First-principles data

r2SCAN meta-GGA run on (11-20)-oriented TlCdAsBr6 surface (P312), 6.9 Å thick film finished: surface energy σ = 0.08 J m⁻²
r2SCAN meta-GGA run on (001)-oriented Mg3WN3 surface (Cmcm), 11.1 Å thick film finished: surface energy σ = 1.11 J m⁻²
r2SCAN meta-GGA run on (100)-oriented CoPtCu surface (I4mm), 6.7 Å thick film finished: surface energy σ = 2.07 J m⁻²
DFT (PBEsol) run on (001)-oriented LaPd4Sn2 surface (P42/mnm), 6.3 Å thick film finished: surface energy σ = 1.38 J m⁻²
DFT (PBEsol) run on (100)-oriented lithium metastannate surface (Cmc21), 10.1 Å thick film finished: surface energy σ = 0.59 J m⁻²
r2SCAN meta-GGA run on W3CrB4 (Imm2), (100) surface, 6.1 Å film finished: surface energy σ = 3.82 J m⁻²
MACE-MPA-0 (machine-learned potential) run on (11-20)-oriented AcCuTeO6 surface (P312), 5.2 Å thick film finished: surface energy σ = 0.75 J m⁻²
r2SCAN meta-GGA run on Mg2ScCu (I4/mmm), (100) surface, 4.5 Å film finished: surface energy σ = 1.09 J m⁻²
BLYP run on (010)-oriented Mg2ZnSi surface (Amm2), 7.8 Å thick film (remark: doubtful: it includes the strain energy of another functional's geometry) finished: surface energy σ = 0.57 J m⁻²
vdW-DF3-opt1 run on (100)-oriented NbRhPtCu surface (I-4m2), 5.9 Å thick film (remark: doubtful: it includes the strain energy of another functional's geometry) finished: surface energy σ = 2.81 J m⁻²
r2SCAN meta-GGA run on YHfPt4Ga2 (P-6m2), (11-20) surface, 6.4 Å film finished: surface energy σ = 1.63 J m⁻²
HSE06 hybrid DFT run on (10-11)-oriented Ba2SH2 surface (P-3m1), 10.2 Å thick film finished: surface energy σ = 0.68 J m⁻²
HSE06 hybrid DFT run on (110)-oriented ScHfN2 surface (P4/mmm), 4.5 Å thick film (remark: doubtful: it includes the strain energy of another functional's geometry) finished: surface energy σ = 1.61 J m⁻²
r2SCAN meta-GGA run on InGaTe3 (P21/c), (010) surface, 8.1 Å film finished: surface energy σ = 0.14 J m⁻²
DFT (PBEsol) run on (100)-oriented Cd4HgSeTe4 surface (Imm2), 9.1 Å thick film finished: surface energy σ = 0.24 J m⁻²
r2SCAN meta-GGA run on (100)-oriented IrRhCo2 surface (I-4m2), 7.2 Å thick film finished: surface energy σ = 2.44 J m⁻²
PBEsol+D3 run on (001)-oriented RbSb2Se4 surface (P-1), 9.3 Å thick film (remark: doubtful: it includes the strain energy of another functional's geometry) finished: surface energy σ = 0.42 J m⁻²
PET-MAD-S 1.6+D3(BJ) (machine-learned potential) run on (001)-oriented KHgSe surface (C2/m), 7.2 Å thick film finished: surface energy σ = 0.25 J m⁻²
r2SCAN meta-GGA run on (100)-oriented Mo2CoB2 surface (Immm), 9.4 Å thick film finished: surface energy σ = 4.06 J m⁻²
r2SCAN+SOC run on (010)-oriented BaRu2Ge2 surface (Fddd), 15.7 Å thick film (remark: doubtful: it includes the strain energy of another functional's geometry) finished: surface energy σ = 1.57 J m⁻²
BEEF-vdW run on (110)-oriented MgZrCo surface (Cmcm), 12.4 Å thick film (remark: doubtful: it includes the strain energy of another functional's geometry) finished: surface energy σ = 1.68 J m⁻²
PET-OMAD-S (machine-learned potential) run on (101)-oriented ordered Ta0.5Nb0.5C surface (I41/amd), 8.0 Å thick film finished: surface energy σ = 2.45 J m⁻²
DFT (PBEsol) run on (110)-oriented Sc4AsSe4 surface (I4/m), 12.0 Å thick film finished: surface energy σ = 0.97 J m⁻²
DFT (PBEsol) run on (010)-oriented W2MoVO8 surface (Cmmm), 3.4 Å thick film finished: surface energy σ = 1.26 J m⁻²
optPBE-vdW run on Cu4MnSe4 (I-42m), (001) surface, 11.1 Å film (remark: doubtful: it includes the strain energy of another functional's geometry) finished: surface energy σ = 0.61 J m⁻²
DFT (PBEsol) run on (100)-oriented Pb3Sn2S5 surface (C2/m), 10.6 Å thick film finished: surface energy σ = 0.53 J m⁻²
DFT (PBEsol) run on Zr2AlN (R-3m), (11-20) surface, 8.0 Å film finished: surface energy σ = 2.03 J m⁻²
r2SCAN meta-GGA run on (010)-oriented Y3Au2Ge4 surface (C2/m), 6.6 Å thick film finished: surface energy σ = 1.10 J m⁻²
TM run on (100)-oriented SrMgPt2Sn surface (I-4m2), 4.3 Å thick film (remark: doubtful: it includes the strain energy of another functional's geometry) finished: surface energy σ = 1.16 J m⁻²
r2SCAN+SOC run on (001)-oriented RhPt2Pd8 surface (C2/m), 17.7 Å thick film (remark: doubtful: it includes the strain energy of another functional's geometry) finished: surface energy σ = 2.01 J m⁻²
DFT (PBEsol) run on (11-20)-oriented BaPt2In surface (P63/mmc), 11.6 Å thick film finished: surface energy σ = 0.94 J m⁻²
DFT (PBEsol) run on (110)-oriented Zr4N surface (Cmce), 5.6 Å thick film finished: surface energy σ = 2.23 J m⁻²